When V5Rh6Ga (Immm) is calculated with r2SCAN, the mean atoms-in-molecules (AIM) basin volume for V is 9.8 Å^3, the mean atoms-in-molecules (AIM) basin volume for Rh is 17.1 Å^3 and the mean atoms-in-molecules (AIM) basin volume for Ga is 10.9 Å^3.

We ran HSE06 on Y2Br2F (C2/m) and found that its calculated smallest valence-to-conduction band separation at the same k-point is 1.20 eV and its calculated energy gap including spin-orbit interaction is 1.05 eV.

We ran HSE06 on the aluminum molybdenum oxide AlMoO4 (Cmmm, No. 65) and found that its calculated smallest valence-to-conduction band separation at the same k-point is 1.98 eV.

We ran r2SCAN on Ca2CuIn8 (P4/mmm) and found that its mean Bader effective charge Q_B of Ca is 1.29 e, its mean Bader effective charge Q_B of Cu is -0.38 e and its mean Bader effective charge Q_B of In is -0.27 e.

We ran r2SCAN on the Sr-Au-Zn-In compound Sr2Au4ZnIn3 (P-4m2, No. 115) and found that its optical reflectivity R at 450 nm is 68 %, its optical reflectivity R at 550 nm is 70 %, its optical reflectivity R at 633 nm is 72 % and its optical reflectivity R at 650 nm is 72 %.

We ran r2SCAN on NASICON-type Na4Hf2Ge3O12 and found that its ratio of bulk modulus to shear modulus is 1.81, its longitudinal wave velocity is 5.88 km/s, its v_t is 3.32 km/s, its average acoustic velocity is 3.69 km/s, its Θ_D is 459 K and its minimum lattice thermal conductivity is 1.2 W/(m K).

When V4GaSiC2 (P-6m2, No. 187) is calculated with r2SCAN, the average volume per atom is 11.5 Å³ per atom.

When the Mössbauer hyperfine parameters of 119Sn in rubidium tin fluoride RbSnF3 (P2_1/c, No. 14) is calculated with r2SCAN, the average isomer shift relative to CaSnO3 or SnO2 is 3.00 mm/s.